Computed values

Cs2ZrCl6 [Fm-3m], neutral Zr interstitial, 36-atom cell, from the pure elements
functional: LAK
remark: doubtful: it includes the strain energy of another functional's geometry
formation energy E_f: 1.96 eV

Hf5CuZn4 [P4/mmm], neutral Hf vacancy (site 1 of 3), 40-atom host supercell, chemical potentials taken from the elemental phases
functional: r2SCAN+SOC
remark: doubtful: it includes the strain energy of another functional's geometry
formation energy E_f: 2.02 eV

VCo3Si5 [I-4m2], neutral vanadium on the Co site (next to 8 Si), 36-atom host supercell, chemical potentials taken from the elemental phases
functional: DFT (PBEsol)
formation energy E_f: 2.88 eV

Al4N3P [Cmc21], neutral N vacancy (site 2 of 2), 48-atom cell, from the pure elements
functional: PET-OMat-S+D3(BJ) (machine-learned potential)
formation energy E_f: 4.67 eV

TiSn4S2Se8 [P3m1], neutral Se on the S site (site 1 of 2), 60-atom host supercell, chemical potentials taken from the elemental phases
functional: TM
remark: doubtful: it includes the strain energy of another functional's geometry
formation energy E_f: 0.11 eV

YInAl2N4 [I-4], neutral Y vacancy, 40-atom cell, from the pure elements
functional: MACE-MPA-0 (machine-learned potential)
formation energy E_f: 7.05 eV

Al4ZrTiO10 [Amm2], neutral Al vacancy (site 1 of 2), 48-atom cell, from the pure elements
functional: r2SCAN meta-GGA
formation energy E_f: 12.77 eV

HfTiMoNi [F-43m], neutral Ni on the Ti site, 32-atom host supercell, chemical potentials taken from the elemental phases
functional: HSE06 hybrid DFT
remark: doubtful: it includes the strain energy of another functional's geometry
formation energy E_f: 1.86 eV

Sr2Ag3AlSn4 [P-4m2], neutral Ag vacancy (5-fold site), 30-atom cell, from the pure elements
functional: DFT (PBEsol)
formation energy E_f: 0.55 eV

MgNiSi3 [I4mm], neutral Si-on-Mg antisite, 25-atom cell, from the pure elements
functional: MACE-MPA-0 (machine-learned potential)
formation energy E_f: 1.50 eV

Gd3InO6 [Cmc21], neutral Gd interstitial, 40-atom cell, from the pure elements
functional: SCAN+rVV10
remark: doubtful: it includes the strain energy of another functional's geometry
formation energy E_f: 2.51 eV

Al2C [P6_3/mmc], neutral C vacancy, C-rich case, periodic cell with 54 atoms
functional: r2SCAN meta-GGA
formation energy E_f: 2.54 eV

Sr3ZnN [Pm-3m], neutral Zn vacancy, 35-atom host supercell, chemical potentials taken from the elemental phases
functional: PET-OMat-S (machine-learned potential)
formation energy E_f: 0.47 eV

Y4ZnSe3 [I4/mmm], neutral Y vacancy (next to 5 Se and 1 Zn), 32-atom cell, from the pure elements
functional: HSE06 hybrid DFT
remark: doubtful: it includes the strain energy of another functional's geometry
formation energy E_f: 2.13 eV

NbTi5Si6 [Immm], neutral Si vacancy (site 1 of 3), 24-atom host supercell, chemical potentials taken from the elemental phases
functional: GAM
remark: doubtful: it includes the strain energy of another functional's geometry
formation energy E_f: 4.26 eV

BaCaZn2Sn2 [P-3m1], neutral Ba vacancy, 24-atom host supercell, chemical potentials taken from the elemental phases
functional: r2SCAN meta-GGA
formation energy E_f: 3.42 eV

Pt5GaP [P4/mmm], neutral Pt interstitial, 28-atom host supercell, chemical potentials taken from the elemental phases
functional: PET-OMAD-S (machine-learned potential)
formation energy E_f: 2.95 eV

PdAl5 [I4/mcm], neutral Pd vacancy, 48-atom cell, Al-rich
functional: AM05
remark: doubtful: it includes the strain energy of another functional's geometry
formation energy E_f: 1.53 eV

NbVMo8Si6 [C2], neutral Si vacancy (next to 8 Mo and 2 Si), 32-atom host supercell, chemical potentials taken from the elemental phases
functional: PET-OMat-S (machine-learned potential)
formation energy E_f: 2.35 eV

AlB2-type uranium diboride, neutral C interstitial, U-rich case, periodic cell with 36 atoms
functional: HSE06 hybrid DFT
remark: doubtful: it includes the strain energy of another functional's geometry
formation energy E_f: 3.46 eV

Sc4CdZnO8 [F-43m], neutral O vacancy (next to 1 Cd and 3 Sc), 28-atom host supercell, chemical potentials taken from the elemental phases
functional: DFT (PBEsol)
formation energy E_f: 4.80 eV

Fe4TiSi3 [P4/mmm], neutral Si on the Ti site, 32-atom host supercell, chemical potentials taken from the elemental phases
functional: r2SCAN+rVV10
formation energy E_f: 1.18 eV

Ra2ZnBi2 [C2/c], neutral Ra vacancy, 30-atom host supercell, chemical potentials taken from the elemental phases
functional: r2SCAN+rVV10+SOC
remark: doubtful: it includes the strain energy of another functional's geometry
formation energy E_f: 2.92 eV

HfTiN2 [P6_3/mmc], neutral Hf vacancy, 32-atom host supercell, chemical potentials taken from the elemental phases
functional: HSE06 hybrid DFT
remark: doubtful: it includes the strain energy of another functional's geometry
formation energy E_f: 4.20 eV

NbWAl6 [C2/m], neutral C interstitial, 24-atom host supercell, chemical potentials taken from the elemental phases
functional: MACE-MPA-0 (machine-learned potential)
formation energy E_f: 1.77 eV

Cd2ZnSSe2 [Pm], neutral Zn interstitial, 48-atom host supercell, chemical potentials taken from the elemental phases
functional: DFT (PBEsol)
formation energy E_f: 1.94 eV

ZrPd2Si2 [Cmc21], neutral Si vacancy (5-fold site), 30-atom cell, from the pure elements
functional: PET-OMat-S (machine-learned potential)
formation energy E_f: 1.79 eV

Cs4HClBr2 [P2/m], neutral Br vacancy (site 2 of 2), 32-atom host supercell, chemical potentials taken from the elemental phases
functional: PET-OMat-S (machine-learned potential)
formation energy E_f: 3.80 eV

CaSnN2 [I-42d], neutral Sn interstitial, 32-atom host supercell, chemical potentials taken from the elemental phases
functional: DFT (PBEsol)
formation energy E_f: 4.98 eV

Zr4Bi3 [I-43d], neutral Bi vacancy, 28-atom cell, Zr-rich
functional: DFT (PBEsol)
formation energy E_f: 1.08 eV

YScInN3 [P4/nmm], neutral N vacancy (next to 1 In and 5 Y), 48-atom host supercell, chemical potentials taken from the elemental phases
functional: r2SCAN meta-GGA
remark: doubtful
formation energy E_f: 3.31 eV

Pt2PdCu3 [P4/mmm], neutral Pd on the Cu site (next to 4 Cu and 8 Pt), 54-atom host supercell, chemical potentials taken from the elemental phases
functional: GAM
remark: doubtful: it includes the strain energy of another functional's geometry
formation energy E_f: 0.62 eV